monoclinic CaSrN (space group No. 13), 2 + 2 superlattice by r2SCAN → V/N 27.1 Å³/atom
MnP-type PdGe (space group No. 62) by optB88-vdW (remark: doubtful: it includes the strain energy of another functional's geometry) → ΔEf -0.42 eV per atom
tetragonal InAlB2Sb4 (space group No. 115), 2 + 2 superlattice by MACE-MPA-0 (machine-learned potential) (remark: doubtful: it relaxed to a cell whose proportions differ from the given one's by over 8%) → ΔEf 0.26 eV per atom
monoclinic Si3CSn2 (space group No. 8) by LAK (remark: doubtful: it includes the strain energy of another functional's geometry) → ΔEf 0.47 eV per atom
orthorhombic InAgAu2 (space group No. 25) by WC → V/N 18.3 Å³/atom
MnFe3Pt2Co2 (space group Amm2) by LAK → net magnetization 2.13 μB/atom
PtSe2, sheet, two layers, parallel, Se over Pt by HSEsol → calculated band-gap energy 1.18 eV
KLaHfTiO6 (space group Pmm2), 2 + 2 superlattice by HSE06 → calculated band-gap energy 3.80 eV
orthorhombic AlGaIn2As2P2 (space group No. 25), 2 + 2 superlattice by PBE0@PBE → calculated band-gap energy 2.34 eV
orthorhombic HfPbN2 (space group No. 46) by PBE → electron effective mass 0.41 m_0
Mg6SSe5 (space group Cm) by r2SCAN → V/N 25.6 Å³/atom
monoclinic Ta2Ti2Si3Ge (space group No. 6) by optB88-vdW (remark: doubtful: it includes the strain energy of another functional's geometry) → ΔEf -0.27 eV per atom